We ran DFT-r2SCAN on Al2Mg25O28 (space group R-3m) and found that its B_0 is 164 GPa. When Ir2Te3Se3 (space group Fdd2) is calculated with r2SCAN+rVV10, the ρ_calc is 9.06 g cm⁻³, the decomposition energy ΔE_d (compound minus competing phases) is 13 meV per atom and the cohesive energy E_c is 4.13 eV per atom. We ran DFT-r2SCAN on Ta2Ru3Hg2 (space group I4/mmm) and found that its calculated energy gap is 0.00 eV. When SnGe7 (space group P-43m) is calculated with RPBE (remark: −0.28 eV and −0.45 eV on other faces), the energy of hydrogen adsorption with the revised Perdew–Burke–Ernzerhof (RPBE) functional is -0.14 eV. When Hf2CI2 (space group P2_1/m) is calculated with r2SCAN+rVV10, the ρ_calc is 8.48 g cm⁻³, the decomposition energy ΔE_d (compound minus competing phases) is 84 meV per atom, the cohesive energy E_c is 5.75 eV per atom and the density of states at the Fermi level is 0.38 per eV per atom. When Mg3Mo2O9 (space group Pnma) is calculated with derived from HSE06, and from the study of self-trapping (r2SCAN, with the carrier's self-interaction removed), with any spin-orbit correction, the calculated E_g (incl. any SOC shift) − STH level depth is 2.80 eV. When Ga3Pt9Er2 (space group I4/mmm) is calculated with DFT-r2SCAN, the V/N is 15.9 A^3/atom. When Y7AlW8O32 (space group Fmmm) is calculated with r2SCAN+U, the calculated energy gap is 1.77 eV. We ran r2SCAN+rVV10 on CdSn2O10P2 (space group P2_1/c) and found that its formation enthalpy is -2.09 eV per atom. We ran DFT-r2SCAN on a neutral nitrogen monovacancy in Be8CaC3N2 (space group P-3m1) and found that its change in total supercell magnetisation on introducing a vacancy is 0.00 μ_B. When VMnCo2 (space group Fm-3m) is calculated with DFT-r2SCAN, the highest magnetic moment on any atom is 3.36 μ_B, the spontaneous magnetization is 1.45 T, the magnitude of the spin polarization at the Fermi level is 75 % and the magnetic energy difference ΔE = E_other − E_FM (lowest-energy other order) is 109 meV per magnetic atom. When the (010) surface of CsSi3BP4 (space group Pbcm) is calculated with r2SCAN+rVV10, the electron affinity (semilocal DFT) is 0.14 eV and the semilocal IP is 1.59 eV. We ran DFT-r2SCAN on TiTa4N3 (space group R-3m) and found that its B_0 is 291 GPa. We ran r2SCAN+rVV10 on RuCd8Hg2LiS12 (space group P1) and found that its formation enthalpy is -0.60 eV per atom. We ran r2SCAN+rVV10 on Pd6Ge2Bi (space group P-62m) and found that its B_0 is 153 GPa. We ran r2SCAN+rVV10 on Cs3ZnVSe5 (space group C2/m) and found that its B_0 is 16 GPa.